Q: What does HSE give for copper tin antimonide (CuSnSb) (F4̄3m) (remark: doubtful)?
A: The highest phonon frequency at q = 0 for the cell used in the calculation is 130.8 cm^-1.

Q: What does DFT-LDA give for Cs2Al2As2S (C2/m)?
A: The lowest ω_opt(Γ) (< 0 if imaginary) is 46.10 cm^-1.

Q: What does DFT-LDA give for rhodium zinc antimonide (Rh₃Zn₂Sb) (P3̄m1)?
A: The average DOS within approximately ±0.2 eV of the Fermi level is 0.582 states/eV per atom.

Task: estimate the optB88-vdW result for PoAl₂S₄ (I4/m).
Answer: directionally averaged hole effective mass (harmonic mean) 0.807 m₀, G_VRH 23.79 GPa, aggregate Young's modulus Y (VRH) 56.50 GPa, C11 60.29 GPa, C12 0.86 GPa and C13 15.52 GPa

Q: What does HSE give for BeCu₂GeTe₃Se (P1)?
A: The calculated electronic band gap is 0.9 eV.

Task: estimate the GGA-PBEsol result for Pb5S2Se2Te (R3m) (+2% uniaxial strain along [0001]).
Answer: strain-induced change in total energy 1.679 meV per atom and uniaxial normal stress (compression negative) 0.973 GPa

Task: estimate the vdW-DF2 result for IrCu intermetallic (Pm3̄m) (remark: without LO-TO splitting).
Answer: highest Γ-point phonon frequency 202 cm^-1

Q: What does HSE give for dinickel germanide (P6₃/mmc) (-2% biaxial strain parallel to (0001))?
A: The volume per atom is 11 A^3/atom.

Q: What does PET-OMat-S (machine-learned potential) give for beryllium silver tin sulfide (BeAg₂SnS₄) (I4̄2m)?
A: The incompressibility is 59 GPa.

Task: estimate the SevenNet-0 (machine-learned potential) result for Ti₂NbZn₃ intermetallic (P4/mmm) (remark: without LO-TO splitting).
Answer: highest Γ-point phonon frequency 241 cm^-1

Task: estimate the r²SCAN result for vanadium tin platinum sulfide (V₂SnPtS₈) (P3m1).
Answer: calculated electronic band gap 0.0 eV

Q: What does HSE06+D3(BJ) give for Re₃S₃Se₂Te (P3m1)?
A: The average DOS within approximately ±0.2 eV of the Fermi level is 0.435 states/eV per atom, the spin polarization P close to the Fermi level is 82.95 % and the largest on-site spin moment is 0.889 μ_B.

Task: estimate the GGA-PBEsol result for cesium rubidium gold antimonide (CsRb₂Au₃Sb₂) (R3̄m).
Answer: directionally averaged hole effective mass (harmonic mean) 0.421 m₀, G_VRH 9.43 GPa, aggregate Young's modulus Y (VRH) 24.42 GPa, C11 29.82 GPa and C12 11.28 GPa

Task: estimate the MACE-MPA-0 (machine-learned potential) result for ZnLa₂ intermetallic (P4/mmm).
Answer: incompressibility 36 GPa

Task: estimate the r²SCAN result for scandium indium gallium nitride (Sc₃In₂GaN₆) (Amm2).
Answer: formation energy per atom -1.0 eV atom⁻¹

Task: estimate the r²SCAN result for BaCaZnSn intermetallic (F4̄3m).
Answer: calculated min. direct gap 0.422 eV

Task: estimate the GFN1-xTB (tight binding) result for Al4PAs2Sb (I-4).
Answer: incompressibility 70 GPa

Task: estimate the MS-B86bl result for Te₃SeO₈ (C2).
Answer: formation energy per atom -0.8 eV atom⁻¹

Task: estimate the r²SCAN result for lanthanum bismuth selenide (La₃Bi₂Se) (Immm) (in the La₃Bi₂Te lattice) (remark: without LO-TO splitting).
Answer: highest Γ-point phonon frequency 127 cm^-1

Q: What does HSE give for BaSr2SnN (P4/mmm) (remark: without LO-TO splitting)?
A: The highest Γ-point phonon frequency is 202 cm^-1.

Task: estimate the GGA-PBEsol result for gold tin bismuth antimonide (Au₃Sn₆BiSb₂) (C2/m) (uniaxial strain ε = -0.75% along [001]).
Answer: lowest ω_opt(Γ) (< 0 if imaginary) 33.07 cm^-1

Task: estimate the SG4 result for MgAg₃ intermetallic (I4/mmm).
Answer: average DOS within approximately ±0.2 eV of the Fermi level 0.282 states/eV per atom, average Fermi velocity 12.79 10⁵ m/s, orientationally averaged unscreened plasma frequency 8.563 eV, intraband plasma frequency ω_p (E ∥ ab) 8.453 eV, c-axis unscreened plasma energy 8.778 eV and ⟨ρλ⟩ (orientational average) 8.808 10⁻¹⁶ Ω m²

Task: estimate the GGA-PBEsol result for TiW₂Co intermetallic (Imm2) (remark: without LO-TO splitting).
Answer: highest Γ-point phonon frequency 305 cm^-1

Task: estimate the optPBE-vdW result for rubidium potassium silver selenide (RbKAg₂Se₂) (P3̄m1).
Answer: C44 13.49 GPa, Voigt-Reuss-Hill Poisson ratio ν_VRH 0.258, longitudinal sound speed in the polycrystalline material 3.267 km/s, aggregate shear-wave velocity V_S 1.866 km/s and Debye temperature (elastic) 200.0 K

Q: What does GGA-PBEsol give for yttrium gold phosphide (YAu₃P) (I4mm)?
A: The incompressibility is 129 GPa.

Q: What does HSE give for ruthenium zirconium germanide (Ru₄ZrGe₃) (Im3̄m)?
A: The incompressibility is 242 GPa.

Q: What does AM05 give for manganese indium gallium carbide (Mn₆InGaC₂) (Fm3̄m) (uniaxially strained by +2% along [001], zero transverse strain)?
A: The magnetic moment is 1.6 μ_B/atom.

Q: What does r²SCAN give for cesium potassium lithium chloride (CsK₂LiCl₄) (Cmmm)?
A: The formation energy per atom is -2.1 eV atom⁻¹.

Q: What does r²SCAN give for MgHg₄STe₄ (I4̄m2) (P = 3 GPa) (remark: without LO-TO splitting)?
A: The highest Γ-point phonon frequency is 290 cm^-1.

Task: estimate the HSE result for Mg₂NiAg intermetallic (Fm3̄m) (remark: doubtful: it includes the strain energy of another functional's geometry).
Answer: formation energy per atom -0.2 eV atom⁻¹

Q: What does v2-sregTM give for hafnium zirconium vanadium nitride (Hf₂ZrVN₄) (P4mm) (remark: not the ground state)?
A: The average DOS within approximately ±0.2 eV of the Fermi level is 0.400 states/eV per atom and the spin polarization P close to the Fermi level is 29.44 %.

Task: estimate the GGA-PBEsol result for niobium titanium aluminum carbide (Nb₂TiAlC₂) (P6₃mc).
Answer: incompressibility 192 GPa